Simulation summary

When Ca2HfS4 (space group Pbam) is calculated with mBEEF (remark: doubtful: it includes the strain energy of another functional's geometry), the E_f is -2.08 eV/atom. When Lu2NiO4 (space group Fmmm) is calculated with GAM, the E_f is -2.01 eV/atom. When CsIBr (space group C2/m) (ordered, space group C2/m, 100% unlike pairs) is calculated with DFT (r2SCAN), the E_f is -1.47 eV/atom. We ran MS-B86bl on Au3InSb2 (space group Cmcm) (remark: doubtful: it includes the strain energy of another functional's geometry) and found that its E_f is -0.17 eV/atom. When Pb3Zn3Se5Te (space group P3m1) is calculated with DFT (r2SCAN), the E_f is -0.57 eV/atom. We ran DFT (r2SCAN) on Mo2RuCo (space group P4/mmm) and found that its E_f is 0.11 eV/atom. We ran PET-MAD-S 1.6 (machine-learned potential) on Sc5Bi4Te (space group Immm) and found that its E_f is -0.97 eV/atom. When Ni6Ga2Zn (space group C2/m) is calculated with hybrid DFT (HSE06) (remark: doubtful: it includes the strain energy of another functional's geometry), the E_f is -0.17 eV/atom. When PdPt2Al (space group P4/mmm) is calculated with RPA@PBEsol (remark: doubtful: it includes the strain energy of another functional's geometry), the E_f is -0.69 eV/atom. We ran DFT (PBEsol) on KAg2AuS2 (space group C2/c) and found that its E_f is -0.40 eV/atom. When Ti6AlGaN2 (space group Amm2) is calculated with DFT (r2SCAN), the E_f is -1.15 eV/atom. When RbHgTlCl6 (space group P312) is calculated with hybrid DFT (HSE06), the E_f is -1.03 eV/atom. We ran DFT (PBEsol) on CdMg3Zn4Se8 (space group P3m1) and found that its E_f is -0.84 eV/atom. When Cd2Zn5S4Se3 (space group R3m) is calculated with PET-OMat-S (machine-learned potential), the E_f is -0.70 eV/atom. When YAuSTe (space group R-3m) is calculated with HSE06+D3(BJ) (remark: doubtful: it includes the strain energy of another functional's geometry), the E_f is -1.27 eV/atom. We ran PET-MAD-S 1.6 (machine-learned potential) on In5N2As2Sb (space group Cm) and found that its E_f is -0.06 eV/atom. When V3CAs (space group Cmcm) is calculated with DFT-LDA (remark: doubtful: it includes the strain energy of another functional's geometry), the E_f is -0.58 eV/atom. We ran BLYP on LuBiH2O2S2 (space group Pm) (remark: doubtful: it includes the strain energy of another functional's geometry) and found that its E_f is -1.40 eV/atom. We ran DFT (r2SCAN) on MnFe3B4 (space group Pmm2) (remark: doubtful) and found that its E_f is -0.33 eV/atom. When CuAuSn6 (space group R-3) is calculated with hybrid DFT (HSE06), the E_f is 0.07 eV/atom. We ran OFR2 on Nb3TiSi2Sn2 (space group P-3m1) (ordered, space group P-3m1, 5% unlike pairs) (remark: doubtful: it includes the strain energy of another functional's geometry) and found that its E_f is -0.27 eV/atom. When Mg2Pt9Ru (space group P4/mmm) is calculated with hybrid DFT (HSE06), the E_f is -0.45 eV/atom. When In5AlNAs5 (space group Cm) is calculated with DFT (PBEsol), the E_f is -0.15 eV/atom. When MnPd4Au (space group P-1) is calculated with hybrid DFT (HSE06) (remark: doubtful: it includes the strain energy of another functional's geometry), the E_f is -0.38 eV/atom. When SnPdTe3Se (space group P3m1) is calculated with AM05 (remark: doubtful: it includes the strain energy of another functional's geometry), the E_f is -0.20 eV/atom. We ran BLYP on La2RhCuB2N2 (space group P-4m2) and found that its E_f is -0.94 eV/atom. When Ag2MnI6 (space group Fm-3m) is calculated with DFT (PBEsol), the E_f is -0.04 eV/atom. When Sc3Ru2Ga (space group P4/mmm) is calculated with MACE-MPA-0 (machine-learned potential), the E_f is -0.64 eV/atom. We ran LAK on rutile tantalum dioxide (space group P42/mnm) (remark: doubtful: it includes the strain energy of another functional's geometry) and found that its E_f is -2.89 eV/atom. We ran DFT-LDA on Mg2Cd3SeTe4 (space group I4mm) (remark: doubtful: it includes the strain energy of another functional's geometry) and found that its E_f is -0.50 eV/atom. When ScCu2Ni2In (space group P-4m2) is calculated with DFT (r2SCAN), the E_f is -0.34 eV/atom. When Al7P2As3Sb2 (space group Cm) is calculated with DFT-LDA (remark: doubtful: it includes the strain energy of another functional's geometry), the E_f is -0.40 eV/atom.